DFT results

When AuPd4Y [F-43m, cubic] is calculated with DFT (PBEsol), the longitudinal sound speed in the polycrystalline material is 4.591 km/s, the speed of sound (shear waves, polycrystal) is 2.356 km/s and the Debye temperature from elastic constants is 306.0 K. We ran HSE06 hybrid DFT on As4GeS7 [P-3m1, trigonal] and found that its computed Eg is 0.9 eV. When MgOSc2Sn [P4/mmm, tetragonal] is calculated with MACE-MPA-0 (machine-learned potential), the lowest zone-center optical phonon frequency (negative if imaginary) is -39.87 cm-1. When Ag2BaPbSSe3 [Cm, monoclinic] is calculated with MACE-MPA-0 (machine-learned potential) (remark: without LO-TO splitting), the top zone-centre optical mode is 219 cm-1.